Relaxed structures from a DFT study of interstitial O near the interface of amorphous HfO2 on amorphous InGaZnO4

They can include metastable forms and reference structures, such as a clean host or a free molecule. Learned potentials proposed many of the starting structures, and made any amorphous part.

A periodic cell (Ga20Hf40In20O161Zn20), relaxed in r2SCAN:
261
Lattice="11 0 0 0 11 0 0 0 26.3517" pbc="T T T"
O 7.878 1.048 0.054
O 6.053 8.398 0.114
In 1.726 9.317 0.235
O 4.376 5.71 0.44
O 5.183 0.088 0.463
Ga 0.873 4.343 0.722
O 3.436 8.265 0.674
In 9.535 2.167 0.891
O 10.382 5.604 0.889
Zn 5.235 2.028 1
O 0.206 7.969 1.125
O 7.63 9.782 1.536
Zn 6.973 7.5 1.608
O 7.18 5.429 1.698
In 4.84 9.566 1.819
O 0.746 10.3 1.848
In 1.884 1.046 1.907
In 9.697 9.568 1.863
O 0.754 2.846 1.986
O 1.841 5.366 1.998
Zn 7.271 0.607 2.057
O 3.66 2.153 2.198
Ga 8.997 5.517 2.23
In 3.641 6.592 2.221
O 6.635 2.433 2.343
O 8.783 7.46 2.311
Ga 0.651 6.775 2.477
O 9.265 0.861 2.64
O 9.229 3.669 2.64
O 5.354 7.75 2.801
O 3.202 10.445 2.837
Zn 2.95 3.771 2.907
Zn 6.195 4.21 2.917
O 1.985 7.831 3.133
O 5.844 10.871 3.374
O 4.506 4.869 3.471
O 10.456 5.937 3.646
Ga 1.613 9.619 3.576
Zn 4.227 0.939 3.718
Zn 8.152 2.454 3.844
In 0.1 3.852 3.795
O 10.33 9.299 3.931
O 1.23 0.625 4.092
In 9.114 7.607 4.521
In 10.197 0.388 4.593
O 1.988 3.985 4.594
O 7.65 5.996 4.554
In 5.773 7.184 4.777
Ga 6.845 10.388 4.811
O 3.65 6.778 4.949
O 6.771 3.274 5.019
O 7.286 8.66 4.98
O 8.172 0.687 5.21
O 10.181 2.643 5.194
O 3.731 1.756 5.391
O 2.048 9.423 5.44
In 3.642 4.768 5.579
Ga 7.258 4.803 5.904
In 2.016 0.636 6.09
Zn 5.439 2.154 6.054
Ga 2.976 7.985 6.108
O 5.954 0.102 6.27
O 5.62 5.574 6.334
O 9.91 7.523 6.477
O 10.97 10.778 6.497
O 4.754 8.435 6.671
Zn 0.373 8.817 6.752
Ga 10.609 3.063 6.944
Ga 7.757 0.979 7.071
O 0.078 4.776 7.393
O 8.338 4.873 7.398
O 1.831 7.434 7.418
Ga 4.888 10.117 7.406
O 0.988 1.943 7.613
O 3.257 4.448 7.615
Ga 9.755 6.09 7.577
O 6.478 2.235 7.692
Zn 5.532 6.941 7.738
O 3.159 10.719 7.687
O 9.187 2.167 7.779
O 8.492 10.583 8.023
Zn 1.739 5.607 8.091
In 10.406 0.41 8.471
O 7.198 7.233 8.664
O 0.577 9.512 8.777
O 5.808 10.356 8.938
In 7.771 3.465 8.967
Zn 2.072 2.342 9.101
In 7.592 9.164 9.195
Ga 2.365 9.956 9.197
Ga 4.225 4.491 9.293
O 4.485 6.403 9.252
O 10.291 6.655 9.315
Zn 5.497 1.315 9.371
O 3.962 2.619 9.53
O 6.092 4.481 10.028
Ga 10.912 8.317 10.03
O 3.638 8.893 9.974
O 2.333 5.416 10.123
O 1.99 0.396 10.222
O 7.073 2.002 10.315
O 9.977 0.942 10.438
O 9.127 3.959 10.494
Ga 3.135 7.133 10.503
O 9.296 9.025 10.549
In 6.368 6.583 10.554
Ga 9.667 5.684 10.773
O 1.505 2.725 10.951
O 1.393 7.941 11.073
O 6.558 8.759 11.054
Ga 4.942 9.696 11.119
O 5.059 0.508 11.189
In 8.156 0.649 11.36
In 3.317 1.531 11.488
Zn 0.527 0.59 11.565
Ga 1.686 4.396 11.623
O 8.235 6.45 11.618
Zn 6.341 3.238 11.808
O 4.563 6.92 11.809
O 3.742 4.277 11.869
O 10.994 5.167 11.94
In 9.643 3.218 12.43
O 4.356 3.081 12.49
In 8.686 8.489 12.518
O 0.157 9.92 12.575
O 7.767 2.191 12.904
O 4.331 9.452 12.866
Ga 4.562 5.544 12.96
Ga 1.054 8.34 12.969
O 8.048 10.525 13.047
O 10.748 1.648 13.185
O 6.246 4.757 13.183
O 2.496 0.86 13.286
O 10.433 7.438 13.365
O 1.434 3.968 13.534
O 2.059 6.736 13.453
Zn 7.837 5.873 13.728
Zn 5.703 8.478 13.652
O 7.354 7.724 13.876
O 9.423 4.6 13.993
Zn 10.299 10.781 14
Hf 0.279 5.699 14.112
Zn 3.275 10.306 14.204
Hf 1.468 2.156 14.408
Hf 7.43 0.981 14.658
O 1.837 8.884 14.75
O 4.244 5.556 14.76
O 5.7 2.278 15.1
Hf 2.993 7.181 15.299
Hf 5.697 4.263 15.37
O 4.735 8.241 15.375
O 8.993 10.921 15.421
O 0.688 0.343 15.522
O 8.476 2.392 15.712
O 7.363 5.242 15.693
O 6.1 10.83 15.727
O 2.905 2.607 15.816
O 1.672 5.667 15.834
O 0.147 2.844 15.871
O 10.229 6.027 15.89
O 3.371 10.742 16.096
Hf 9.194 4.303 16.194
Hf 4.529 1.29 16.528
Hf 10.048 1.21 16.582
Hf 1.283 9.758 16.734
Hf 5.846 9.074 16.845
O 7.503 8.041 16.945
O 10.795 8.269 17.137
O 2.385 7.876 17.152
O 5.399 4.304 17.313
Hf 1.777 3.37 17.44
Hf 0.597 6.42 17.443
O 10.882 4.338 17.644
O 10.473 10.621 17.815
O 5.08 7.431 17.941
O 5.853 1.485 18.043
O 8.313 4.633 17.971
Hf 6.748 6.119 18.134
Hf 9.034 8.76 18.145
O 9.327 1.991 18.304
O 3.474 2.312 18.256
O 2.235 10.27 18.367
O 2.107 5.157 18.548
O 1.029 1.966 18.577
O 5.083 9.946 18.568
O 7.928 10.396 18.556
Hf 3.529 8.513 19.032
Hf 5.22 3.242 19.143
O 8.121 7.188 19.205
Hf 9.822 3.791 19.304
O 10.585 6.134 19.316
Hf 9.659 0.424 19.642
Hf 2.551 0.858 19.673
O 5.837 5.304 19.69
O 1.657 7.782 19.701
Hf 6.301 0.272 19.765
O 9.976 8.97 19.971
O 6.834 2.513 20.168
O 4.546 1.284 20.372
Hf 1.381 5.77 20.371
O 8.633 4.782 20.548
O 0.507 0.193 20.604
O 2.979 9.941 20.628
O 0.427 4.031 20.711
O 4.255 7.61 20.673
O 9.685 2.21 20.762
O 4.162 3.841 20.784
O 8.104 0.176 20.925
Hf 9.254 6.69 20.919
Hf 0.788 9.14 21.049
O 2.26 2.011 21.371
O 5.98 9.934 21.46
Hf 4.671 5.726 21.588
Hf 7.529 3.544 21.742
O 0.155 7.026 21.752
Hf 0.37 2.241 21.875
O 7.904 7.831 21.863
O 2.545 5.934 21.985
Hf 4.116 2.34 22.316
O 6.51 5.209 22.282
Hf 4.174 9.23 22.264
Hf 7.893 9.781 22.396
O 2.074 8.689 22.609
O 10.078 9.558 22.565
O 4.018 0.231 22.841
O 6.151 2.421 22.875
O 8.952 5.645 22.87
O 5.087 7.388 23.099
O 4.147 4.292 23.208
O 8.704 2.899 23.264
O 0.608 0.816 23.449
O 0.397 3.402 23.52
Hf 1.525 6.96 23.451
Hf 7.244 6.725 23.567
O 8.512 0.118 24.008
O 7.255 8.762 24.12
O 3.254 2.127 24.294
Hf 9.682 4.424 24.354
Hf 10.395 10.42 24.374
O 3.959 9.269 24.515
O 6.117 0.303 24.562
Hf 7.302 1.992 24.58
O 0.09 6.022 24.603
O 2.948 6.337 24.702
Hf 4.119 0.246 24.869
O 5.888 5.832 24.889
O 0.607 8.629 24.887
Hf 1.196 2.067 25.001
Hf 3.998 4.346 25.176
O 8.482 6.348 25.271
Hf 4.575 7.414 25.322
O 8.232 3.602 25.622
O 5.563 3.058 25.725
Hf 7.263 10.021 25.792
O 10.788 0.811 25.917
O 10.741 3.348 25.926
Hf 10.15 7.277 25.87
O 9.296 9.254 25.906
O 2.256 3.69 26.012
O 2.375 0.388 26.112
Zn 6.845 4.826 26.253

A periodic cell (Ga20Hf40In20O161Zn20), relaxed in r2SCAN:
261
Lattice="11 0 0 0 11 0 0 0 26.3517" pbc="T T T"
O 7.837 1.018 0.07
O 6.013 8.38 0.123
In 1.704 9.295 0.227
O 4.345 5.69 0.447
O 5.15 0.074 0.465
Ga 0.852 4.325 0.723
O 3.407 8.245 0.683
In 9.491 2.16 0.882
O 10.351 5.575 0.885
Zn 5.208 2.008 1.008
O 0.198 7.942 1.126
O 7.601 9.756 1.548
Zn 6.96 7.503 1.612
O 7.157 5.426 1.71
In 4.814 9.553 1.819
O 0.73 10.282 1.845
In 1.862 1.033 1.895
In 9.679 9.562 1.856
O 0.744 2.84 1.994
O 1.818 5.356 1.998
Zn 7.246 0.588 2.057
O 3.635 2.142 2.199
Ga 8.976 5.507 2.24
In 3.621 6.582 2.223
O 8.777 7.451 2.302
O 6.609 2.419 2.351
Ga 0.64 6.766 2.485
O 9.245 0.85 2.632
O 9.207 3.658 2.648
O 5.336 7.74 2.798
O 3.184 10.435 2.84
Zn 2.917 3.757 2.903
Zn 6.172 4.2 2.913
O 1.971 7.818 3.151
O 5.824 10.861 3.378
O 4.482 4.855 3.466
O 10.441 5.929 3.646
Ga 1.592 9.611 3.574
Zn 4.209 0.931 3.717
Zn 8.127 2.444 3.836
In 0.086 3.848 3.789
O 10.323 9.304 3.925
O 1.222 0.628 4.084
O 7.653 6.004 4.541
In 9.114 7.613 4.513
In 10.192 0.396 4.585
O 1.971 3.989 4.6
In 5.774 7.194 4.764
Ga 6.839 10.393 4.808
O 6.764 3.282 5.021
O 3.652 6.783 4.954
O 7.287 8.667 4.976
O 8.169 0.696 5.205
O 10.19 2.645 5.202
O 3.731 1.763 5.387
O 2.028 9.427 5.44
In 3.65 4.765 5.552
Ga 7.263 4.816 5.892
In 2.009 0.654 6.082
Zn 5.438 2.162 6.055
Ga 2.976 7.999 6.103
O 5.963 0.124 6.268
O 5.628 5.588 6.322
O 9.932 7.539 6.457
O 10.968 10.802 6.495
O 4.752 8.478 6.643
Zn 0.38 8.842 6.75
Ga 10.635 3.08 6.939
Ga 7.755 0.986 7.066
O 0.081 4.794 7.413
O 8.346 4.9 7.384
O 1.841 7.448 7.426
Ga 4.883 10.15 7.406
O 1.006 1.964 7.624
O 3.274 4.408 7.582
Ga 9.761 6.119 7.567
O 6.483 2.246 7.7
Zn 5.565 6.996 7.685
O 3.15 10.738 7.674
O 9.2 2.19 7.772
Zn 1.766 5.607 8.05
O 8.507 10.613 8.035
In 10.42 0.441 8.469
O 7.207 7.308 8.632
O 0.579 9.554 8.793
In 7.804 3.467 8.933
O 5.809 10.409 8.927
Zn 2.095 2.367 9.121
Ga 4.273 4.516 9.214
O 4.485 6.437 9.168
In 7.584 9.226 9.228
Ga 2.37 9.996 9.203
O 10.21 6.707 9.309
Zn 5.536 1.342 9.41
O 3.992 2.667 9.606
O 6.119 4.524 9.949
Ga 10.883 8.349 10.032
O 3.652 8.932 9.965
O 2.368 5.433 10.054
O 2.071 0.466 10.215
O 7.133 2.005 10.338
O 10.04 0.996 10.443
Ga 3.132 7.164 10.424
In 6.341 6.638 10.487
O 9.007 3.986 10.594
O 9.289 9.089 10.6
Ga 9.564 5.725 10.756
O 1.467 2.792 10.94
O 1.392 7.943 11.015
O 6.532 8.792 11.056
O 5.098 0.537 11.224
Ga 4.919 9.725 11.171
In 8.258 0.658 11.406
Zn 0.61 0.675 11.547
In 3.387 1.583 11.515
Ga 1.628 4.506 11.543
O 8.151 6.496 11.609
Zn 6.761 3.367 11.745
O 4.547 6.887 11.724
O 10.952 5.293 11.862
O 3.532 4.271 12.049
In 9.89 3.241 12.472
In 8.632 8.527 12.572
O 0.317 10.01 12.556
O 8.044 2.205 12.91
Ga 4.547 5.546 12.902
Ga 1.084 8.389 12.916
O 4.274 9.404 12.878
O 3.709 3.132 12.967
O 6.154 4.62 13.089
O 8.001 10.531 13.086
O 0.077 1.726 13.229
O 10.412 7.563 13.335
O 2.665 0.82 13.353
O 2.012 6.824 13.448
O 1.297 4.141 13.463
Zn 7.702 5.82 13.655
Zn 5.657 8.443 13.655
O 9.373 4.685 13.928
O 7.296 7.678 13.879
Hf 0.191 5.806 14.087
Zn 10.803 10.897 14.126
Hf 1.895 2.424 14.264
Zn 3.293 10.273 14.325
Hf 7.729 0.965 14.703
O 4.193 5.62 14.681
O 1.814 8.911 14.846
O 5.996 2.269 15.118
Hf 2.929 7.196 15.312
O 9.358 0.046 15.407
Hf 5.439 4.173 15.383
O 4.691 8.216 15.364
O 7.143 5.191 15.596
O 0.954 0.264 15.716
O 8.847 2.462 15.713
O 0.711 2.762 15.839
O 3.38 2.846 15.764
O 1.599 5.663 15.783
O 6.465 10.848 15.844
O 10.134 6.069 15.862
Hf 8.971 4.433 16.14
O 3.887 10.658 16.146
Hf 4.8 1.319 16.543
Hf 10.39 1.359 16.686
Hf 5.701 9.176 16.819
Hf 1.104 9.615 16.853
O 7.358 8.076 16.994
O 2.264 7.792 17.189
O 10.646 8.173 17.216
O 5.343 4.291 17.349
Hf 1.915 3.358 17.4
Hf 0.501 6.324 17.414
O 10.77 4.215 17.507
O 8.187 4.686 17.949
O 4.94 7.442 17.932
O 10.44 10.593 17.878
O 5.949 1.491 18.135
Hf 6.597 6.162 18.134
O 3.507 2.254 18.25
Hf 8.907 8.733 18.188
O 9.32 1.967 18.333
O 2.258 10.216 18.318
O 1.043 1.881 18.399
O 2.024 5.127 18.515
O 5.077 9.922 18.66
O 7.901 10.396 18.675
Hf 3.465 8.489 19.05
Hf 5.215 3.241 19.202
O 8.008 7.17 19.224
Hf 9.762 3.806 19.263
O 10.523 6.03 19.284
Hf 2.541 0.813 19.638
Hf 9.56 0.442 19.651
O 5.725 5.336 19.706
O 1.597 7.761 19.74
Hf 6.265 0.23 19.849
O 9.903 8.798 20.021
O 6.81 2.558 20.245
O 4.524 1.274 20.394
Hf 1.324 5.74 20.368
O 8.572 4.787 20.514
O 0.429 0.166 20.571
O 0.411 3.967 20.643
O 2.922 9.943 20.636
O 4.195 7.608 20.709
O 9.617 2.236 20.788
O 4.092 3.824 20.791
Hf 9.199 6.691 20.889
O 8.058 0.181 21.016
Hf 0.704 9.12 21.07
O 2.219 1.962 21.333
O 5.944 9.89 21.517
Hf 4.616 5.713 21.599
Hf 7.558 3.561 21.799
O 0.098 6.94 21.757
Hf 0.332 2.213 21.858
O 7.874 7.79 21.905
O 2.491 5.893 21.981
Hf 4.08 2.321 22.317
O 6.451 5.193 22.283
Hf 4.113 9.203 22.277
Hf 7.854 9.746 22.44
O 2.012 8.653 22.608
O 10.054 9.52 22.578
O 3.978 0.211 22.846
O 6.116 2.426 22.902
O 8.871 5.524 22.866
O 5.038 7.366 23.122
O 4.099 4.273 23.214
O 8.679 2.834 23.334
O 0.572 0.788 23.443
Hf 1.481 6.918 23.448
O 0.366 3.377 23.505
Hf 7.202 6.679 23.576
O 8.481 0.054 24.047
O 7.217 8.714 24.151
O 3.218 2.105 24.292
Hf 9.646 4.39 24.384
Hf 10.372 10.393 24.388
O 3.9 9.249 24.525
O 6.086 0.267 24.56
Hf 7.243 1.975 24.605
O 0.045 5.995 24.603
O 2.907 6.315 24.709
Hf 4.086 0.227 24.869
O 5.847 5.797 24.9
O 0.571 8.601 24.895
Hf 1.164 2.046 24.989
Hf 3.968 4.327 25.179
O 8.456 6.312 25.267
Hf 4.538 7.393 25.327
O 5.531 3.03 25.729
O 8.204 3.572 25.678
Hf 7.237 9.994 25.799
O 10.757 0.79 25.918
O 10.724 3.32 25.929
Hf 10.12 7.25 25.884
O 9.272 9.225 25.93
O 2.229 3.668 26.012
O 2.344 0.37 26.111
Zn 6.818 4.817 26.268

A periodic cell (Ga20Hf40In20O161Zn20), relaxed in r2SCAN:
261
Lattice="11 0 0 0 11 0 0 0 26.3517" pbc="T T T"
O 7.877 1.043 0.055
O 6.058 8.393 0.105
In 1.734 9.311 0.23
O 4.377 5.709 0.444
O 5.191 0.079 0.46
Ga 0.87 4.348 0.714
O 3.443 8.263 0.678
In 9.527 2.167 0.894
O 10.373 5.595 0.874
Zn 5.248 2.02 0.996
O 0.223 7.96 1.114
O 7.628 9.78 1.534
Zn 6.987 7.498 1.592
O 7.186 5.425 1.693
In 4.85 9.564 1.82
In 9.701 9.571 1.85
O 0.748 10.296 1.835
In 1.882 1.045 1.898
O 0.767 2.853 1.982
O 1.848 5.378 1.976
Zn 7.276 0.596 2.074
O 3.662 2.151 2.176
Ga 9 5.514 2.23
In 3.652 6.601 2.228
O 6.64 2.418 2.348
O 8.8 7.462 2.285
Ga 0.663 6.777 2.472
O 9.268 0.85 2.639
O 9.231 3.663 2.636
O 5.38 7.752 2.786
O 3.204 10.45 2.813
Zn 2.942 3.77 2.87
Zn 6.214 4.201 2.917
O 1.99 7.833 3.139
O 4.511 4.862 3.442
O 5.846 10.858 3.393
O 10.466 5.934 3.631
Ga 1.619 9.625 3.567
Zn 4.234 0.941 3.695
In 0.109 3.85 3.787
Zn 8.166 2.451 3.861
O 10.353 9.293 3.912
O 1.224 0.627 4.081
O 7.685 5.996 4.509
In 9.143 7.609 4.504
In 10.193 0.374 4.59
O 2 4.014 4.565
In 5.822 7.209 4.764
Ga 6.84 10.388 4.838
O 3.71 6.831 4.907
O 6.766 3.293 5.002
O 7.322 8.668 4.979
O 8.166 0.686 5.223
O 10.176 2.632 5.169
O 3.745 1.746 5.365
O 2.113 9.462 5.418
In 3.685 4.808 5.503
Ga 7.282 4.823 5.872
In 2.037 0.627 6.07
Zn 5.429 2.168 6.052
Ga 3.032 8.018 6.088
O 5.966 0.08 6.322
O 5.67 5.63 6.314
O 9.93 7.521 6.455
O 10.963 10.722 6.477
O 4.781 8.456 6.725
Zn 0.413 8.792 6.749
Ga 10.62 3.04 6.918
Ga 7.715 0.952 7.092
O 1.834 7.425 7.326
O 0.086 4.756 7.365
O 8.371 4.886 7.357
O 3.319 4.469 7.508
Ga 4.887 10.131 7.483
O 0.997 1.913 7.553
Ga 9.79 6.096 7.56
O 9.187 2.146 7.744
O 6.455 2.247 7.681
O 3.162 10.76 7.707
Zn 5.609 6.957 7.766
Zn 1.761 5.598 7.986
O 8.432 10.555 8.055
In 10.376 0.355 8.415
O 7.207 7.212 8.777
O 0.629 9.531 8.806
In 7.816 3.469 8.891
Zn 2.014 2.243 9.113
O 5.751 10.41 9.058
Ga 4.253 4.526 9.164
Ga 2.388 10.033 9.248
O 4.518 6.426 9.253
O 10.313 6.68 9.288
In 7.549 9.15 9.296
Zn 5.473 1.397 9.431
O 3.897 2.698 9.553
O 6.092 4.431 9.883
O 2.316 5.455 9.943
Ga 10.919 8.338 10.041
O 3.636 8.929 9.993
O 7.186 1.93 10.217
O 2.134 0.48 10.297
O 10.095 0.924 10.368
Ga 3.155 7.148 10.466
O 9.04 4 10.552
O 9.319 9.106 10.555
Ga 9.644 5.722 10.744
In 6.317 6.512 10.697
O 1.221 2.751 10.834
O 1.397 7.901 11.083
O 6.463 8.766 11.124
Ga 4.919 9.859 11.107
O 4.998 0.708 11.292
In 8.331 0.682 11.342
Ga 1.576 4.444 11.345
Zn 0.611 0.6 11.555
In 3.329 1.901 11.57
Zn 6.689 3.283 11.607
O 8.311 6.622 11.553
O 4.433 6.738 11.844
O 0.003 5.234 11.906
O 3.21 3.996 12.116
In 9.813 3.27 12.468
In 8.704 8.514 12.522
O 6.7 5.117 12.556
O 0.234 9.926 12.566
O 4.296 9.45 12.825
O 7.86 2.212 12.869
Ga 3.896 5.417 12.987
Ga 1.096 8.319 12.952
O 8.064 10.547 13
O 5.607 4.235 13.1
O 10.712 1.55 13.173
O 2.591 1.032 13.305
O 2.159 6.607 13.443
O 10.475 7.467 13.401
Zn 5.656 8.386 13.545
O 1.045 3.869 13.704
Zn 7.931 5.991 13.877
O 7.369 7.802 13.916
O 9.414 4.636 14.012
Zn 10.226 10.724 13.951
Zn 3.283 10.363 14.134
Hf 0.276 5.702 14.161
Hf 1.367 2.099 14.488
Hf 7.37 0.979 14.603
O 1.869 8.836 14.698
O 4.24 5.595 14.807
O 5.595 2.248 15.098
Hf 3.03 7.223 15.347
Hf 5.592 4.232 15.417
O 4.768 8.264 15.361
O 8.891 10.86 15.381
O 0.593 0.285 15.5
O 7.305 5.123 15.575
O 8.385 2.345 15.702
O 6.051 10.837 15.734
O 1.651 5.729 15.846
O 2.83 2.618 15.863
O 10.183 6.003 15.928
O 0.031 2.746 15.991
O 3.27 10.753 16.042
Hf 9.183 4.239 16.186
Hf 4.489 1.248 16.546
Hf 9.921 1.122 16.574
Hf 1.29 9.765 16.729
Hf 5.894 9.056 16.831
O 7.525 7.973 16.954
O 10.797 8.267 17.129
O 2.405 7.915 17.174
O 5.365 4.302 17.363
Hf 1.734 3.342 17.51
Hf 0.568 6.414 17.452
O 10.866 4.345 17.665
O 10.466 10.605 17.828
O 8.279 4.632 17.93
O 5.088 7.434 17.938
O 5.834 1.482 18.048
Hf 6.733 6.118 18.191
Hf 9.036 8.734 18.158
O 9.29 1.966 18.308
O 3.446 2.276 18.279
O 2.22 10.306 18.364
O 5.068 9.956 18.526
O 7.904 10.361 18.517
O 2.089 5.149 18.561
O 0.997 2.014 18.733
Hf 3.53 8.526 19.033
Hf 5.199 3.22 19.165
O 8.103 7.19 19.247
Hf 9.806 3.758 19.304
O 10.567 6.16 19.326
Hf 9.678 0.404 19.657
Hf 2.545 0.856 19.713
O 5.817 5.306 19.73
O 1.652 7.788 19.707
Hf 6.298 0.265 19.751
O 9.971 9.004 19.973
O 6.827 2.51 20.177
O 4.547 1.278 20.388
Hf 1.367 5.779 20.379
O 8.604 4.764 20.519
O 0.512 0.181 20.636
O 2.987 9.936 20.627
O 0.383 4.057 20.734
O 4.252 7.606 20.671
O 9.679 2.194 20.768
O 4.144 3.831 20.798
O 8.098 0.155 20.9
Hf 9.247 6.656 20.938
Hf 0.781 9.132 21.062
O 2.259 2.015 21.409
O 5.978 9.923 21.449
Hf 4.661 5.723 21.599
Hf 7.526 3.542 21.755
O 0.146 7.032 21.762
Hf 0.366 2.251 21.883
O 7.913 7.82 21.876
O 2.535 5.932 21.989
Hf 4.117 2.338 22.333
O 6.503 5.203 22.293
Hf 4.176 9.222 22.266
Hf 7.892 9.773 22.393
O 2.077 8.687 22.613
O 10.072 9.555 22.57
O 4.018 0.223 22.845
O 6.153 2.42 22.884
O 8.943 5.612 22.855
O 5.085 7.382 23.1
O 4.144 4.292 23.219
O 8.708 2.889 23.27
O 0.597 0.819 23.454
O 0.4 3.404 23.528
Hf 1.524 6.96 23.461
Hf 7.238 6.72 23.571
O 8.509 0.114 24.005
O 7.248 8.762 24.116
O 3.26 2.121 24.305
Hf 9.682 4.417 24.362
Hf 10.39 10.419 24.377
O 3.955 9.261 24.518
O 6.115 0.302 24.561
Hf 7.305 1.986 24.584
O 0.084 6.02 24.6
O 2.945 6.335 24.708
Hf 4.118 0.239 24.872
O 5.886 5.83 24.893
O 0.604 8.626 24.884
Hf 1.195 2.06 25.006
Hf 3.997 4.345 25.186
O 8.483 6.342 25.255
Hf 4.575 7.41 25.329
O 8.234 3.597 25.628
O 5.568 3.06 25.729
Hf 7.259 10.02 25.791
O 10.785 0.805 25.923
O 10.74 3.338 25.927
Hf 10.148 7.274 25.872
O 9.294 9.251 25.906
O 2.253 3.689 26.009
O 2.373 0.382 26.106
Zn 6.839 4.816 26.254
